Simulation summary

Within DFT (r2SCAN), Al2TeO6 [P-31m] (-1.5% biaxial strain in the (11-20) plane) is found to have a mean electron mass of 0.37 electron masses.
Bi2InS4Cl [C2/m] was studied in optB88-vdW, where its mean electron mass equals 0.29 electron masses.
NaK<sub>3</sub>ZrSe<sub>2</sub>S<sub>2</sub> [Cmm2] was studied in DFT-PBEsol, where its mean electron mass equals 0.77 electron masses.
PbCO<sub>3</sub> [Pmmn] (at 4 gigapascals) was studied in rev-vdW-DF2, where its mean electron mass equals 1.36 electron masses.
C6H5AsO3 [P21/m] (at 1 GPa) was studied in r²SCAN+D3(BJ) (remark: doubtful: two programs disagree under rVV10), where its mean electron mass equals 1.86 electron masses.
C<sub>14</sub>H<sub>12</sub>O<sub>8</sub>S<sub>4</sub> [P-1] (+1% uniaxial strain parallel to [001]) was studied in rVV10 (remark: doubtful: the cell isn't fully relaxed), where its mean electron mass equals 3.20 electron masses.
CaPbAl2O5 [Cm] was studied in DFT-PBEsol, where its mean electron mass equals 0.43 electron masses.
9R perovskite BaSiO<sub>3</sub> ((0001) in-plane biaxial strain of -1.5%) was studied in TM, where its mean electron mass equals 0.43 electron masses.
YAlGaN<sub>3</sub> [Imm2] (in the unit cell of YScGaN<sub>3</sub>) was studied in DFT-PBEsol, where its mean electron mass equals 0.14 electron masses.
C<sub>18</sub>H<sub>8</sub>S<sub>4</sub> [P2<sub>1</sub>/c] was studied in TASK, where its mean electron mass equals 2.56 electron masses.
ZnP2 [Pna21] (at 5 GPa) was studied in hybrid DFT (HSE06), where its mean electron mass equals 0.45 electron masses.
Within DFT (r2SCAN), In<sub>3</sub>Al<sub>2</sub>Ga<sub>2</sub>Sb<sub>2</sub>As<sub>5</sub> [Cm] is found to have a mean electron mass of 0.04 electron masses.